Simulation summary

We ran PBEsol ΔSCF on r2SCAN+rVV10 geometries on a surface Hf atom (bonded to 5 O and N, and to N of the adsorbate; 1.2 Å below the adsorbate-free surface's top heavy atom) beside intact adsorbed NH3 on aminated (001) surface of monoclinic HfO₂ with 3.8 bridging NH₂ and 3.8 bridging OH groups per nm² (coverage 0.95 per nm²) (remark: its lab check passed, but had no case like this; the surface is metastable, as it has a lower form; its calibration, in a metal, may not carry over; less sure for a transition metal in a compound) and found that its binding energy Eb of the hafnium 4f7/2 level with respect to the vacuum level of the surface without adsorbates (calibrated to one measured line) is 20.24 eV. When the reaction O-H* + VCl4 → O-VCl3* + HCl (first ligand exchange) on α-cristobalite SiO₂(101) terminated by 4.9 non-geminal single silanol groups per nm² (1.63 nm² cell) is calculated with transition-state theory on rev-vdW-DF2//r2SCAN+rVV10 (remark: r2SCAN+rVV10 missed its lab check on barriers), the log₁₀ of the rate of crossing the barrier from the gas, per free site, in s⁻¹, at p = 1 Torr and T = 100 °C is -0.9, the log₁₀ of the rate of crossing the barrier from the gas, per free site, in s⁻¹, at p = 1 Torr and T = 200 °C is -0.7, the log₁₀ of the rate of crossing the barrier from the gas, per free site, in s⁻¹, at p = 1 Torr and T = 300 °C is -0.6, the log₁₀ of the rate of crossing the barrier from the gas, per free site, in s⁻¹, at p = 1 Torr and T = 400 °C is -0.5, the common logarithm of the rate constant in s⁻¹ for the adsorbed reactant to cross the barrier at 100 °C is 5.7 and the common logarithm of the rate constant in s⁻¹ for the adsorbed reactant to cross the barrier at 200 °C is 7.1.